Computed values

[r²SCAN] HfFeCu2 (P21): energy of formation = -0.15 eV per atom
[r²SCAN] V5S8 (C2/m): energy of formation = -1.20 eV per atom